Simulation summary

At the PET-MAD-S 1.6 (machine-learned potential) level, intermetallic Pd9GaSn2 in P4/mmm shows a formation energy of -0.49 eV per atom.
At the PET-MAD-S 1.6 (machine-learned potential) level, Fr6H2BrF3 in Cm shows a formation energy of -1.68 eV per atom.
According to PBEsol, Ni2GaSi in P4/mmm has a formation energy of -0.46 eV per atom.
According to LAK, SnGeSeTe in R3m (remark: doubtful: it includes the strain energy of another functional's geometry) has a formation energy of -0.12 eV per atom.
According to AM05, In3BP4 in Pmm2 (remark: doubtful: it includes the strain energy of another functional's geometry) has a formation energy of -0.06 eV per atom.
According to r2SCAN, NaCl-type ErS (remark: not the ground state; doubtful: it includes the strain energy of another functional's geometry) has a formation energy of -2.27 eV per atom.
At the PBEsol level, intermetallic TiNb in P4/mmm shows a formation energy of 0.08 eV per atom.
According to HSE06, Hg4Sn2SiGeAs8 in Amm2 (remark: doubtful: it includes the strain energy of another functional's geometry) has a formation energy of -0.02 eV per atom.
At the HSE06 level, intermetallic Zr2Co2Al in P4/mbm (remark: doubtful: it includes the strain energy of another functional's geometry) shows a formation energy of -0.19 eV per atom.
At the SG4 level, BaCaCdAsBi in Cmc21 (remark: doubtful: it includes the strain energy of another functional's geometry) shows a formation energy of -0.83 eV per atom.
At the HSE06 level, Mg6ZnHgSe6Te2 in Cm shows a formation energy of -1.13 eV per atom.
At the LAK level, aluminum oxide (Al2O3) in C2/c (remark: doubtful: it includes the strain energy of another functional's geometry) shows a formation energy of -3.21 eV per atom. Experiment gives Al2O3 (phase not stated) a formation enthalpy of -1677 kJ/mol, or -3.476 eV/atom (298 K).
At the r²SCAN+D4 level, bismuth indium gallium sulfide (BiIn2GaS6) in P21/m shows a formation energy of -0.78 eV per atom.
At the PBEsol level, intermetallic Co2Ga3Sn in Fmm2 shows a formation energy of -0.23 eV per atom.
At the MACE-MPA-0+D3(BJ) (machine-learned potential) level, GaAl2P3 in C2221 shows a formation energy of -0.52 eV per atom.
At the PBEsol level, Mg2FeGa3 in P63/mmc shows a formation energy of -0.15 eV per atom.
At the r²SCAN+D3(BJ) level, Cs6GaBAs4 in C2 (remark: doubtful: it includes the strain energy of another functional's geometry) shows a formation energy of -0.55 eV per atom.
According to HSE06, titanium vanadium carbide (TiVC) in I41md (remark: doubtful: it includes the strain energy of another functional's geometry) has a formation energy of -0.64 eV per atom.
According to PBEsol, Mg3Cd3La8Ge2 in I4/mmm has a formation energy of -0.35 eV per atom.
At the PBEsol level, Ca2LaCu in P4mm shows a formation energy of 0.00 eV per atom.
At the HSE06 level, strontium calcium magnesium germanide (SrCaMg8Ge6) in I4/mmm (remark: doubtful: it includes the strain energy of another functional's geometry) shows a formation energy of -0.40 eV per atom.
At the r2SCAN level, Hf3PdNiCuAl3 in P-6 shows a formation energy of -0.63 eV per atom.
According to rSCAN, a sheet of YInSe3 in P3m1 (1 layer) (remark: doubtful: it includes the strain energy of another functional's geometry) has a formation energy of -1.39 eV per atom.
At the r2SCAN level, Rb2AsOF5 in I4mm shows a formation energy of -2.56 eV per atom.